Calculated properties

## 3C-SiC, migration of the Ar interstitial, neutral charge state
RPA+ on HSE06's orbitals results
remark: r2SCAN's value in the smaller cell, where this and the later corrections are taken, differs from the larger cell's by 0.23 eV; this method missed its lab check
E_mig for diffusion in three dimensions: 1.64 eV